Calculated properties

compound  symmetry  case  functional  lowest ω_opt(Γ) (< 0 if imaginary) [cm^-1]
rhombohedral SbScSe₂Te  No. 160  -  SevenNet-l3i5+D3(BJ) (machine-learned potential)  46.38
CuAu-ordered GaInSb₂  No. 115  +2% uniaxial strain along [110]  GGA-PBEsol  41.85
Cd7Sb  P4/mmm  -  GGA-PBE  -25.71
monoclinic CoPt  No. 12  -  MACE-MPA-0 (machine-learned potential)  77.02